{"formula": "BiScO4", "sg": "P2/c", "xc": "r2SCANh", "ΔH_f [eV per atom]": -2.13}